First-principles data

compound, system, theory, remark, result
MgO (110) covered by CuZn (110), -, r2SCAN+rVV10, -, interfacial separation 2.23 Å
"TaSi2/Si (111) interface, with segregated Se", -, r2SCAN with HSE06 band edges, this method failed its lab check, ΦBn 0.44 eV; ΦBp 0.68 eV
GaSe/HfS2 heterobilayer, -, r2SCAN+rVV10 with HSE06 band edges, this method failed a lab check: barrier for holes, VBM of the bottom layer relative to the top layer -0.533 eV
AgInSe2 (110)/cubic CdS (110) interface, -, r2SCAN+rVV10 with dielectric-dependent hybrid r2SCAN band edges, not checked against measurements, VBM of the film relative to the substrate 1.16 eV; CBM of the film relative to the substrate -0.40 eV
VSi2 on β-Ga2O3(001), -, r²SCAN, -, interface energy 1.75 J m⁻²
MnPd (101)/Mg2PN3 (100) stack, -, r2SCAN+rVV10 with HSE06 band edges, this method failed a lab check: a barrier's change between two metals on one substrate, ΦBn 3.29 eV; ΦBp 1.86 eV
Bi-doped ScSi(010)/Si(001) interface (Bi on Si site), 1.69×10¹⁴/cm², HSE, a lone dopant may differ; an idealized interface; the same calculation in r2SCAN failed its lab check, energy to move the dopant from the silicon interior to the ScSi interior -0.46 eV
Pt(001) on TeO2(100) (paratellurite structure), -, r2SCAN+rVV10, this method failed a lab check: a work of adhesion's change between two substrates, interface separation energy 0.91 J m⁻²; work of adhesion Wad (at most 2γ_metal) 0.91 J m⁻²; contact angle θ 129 deg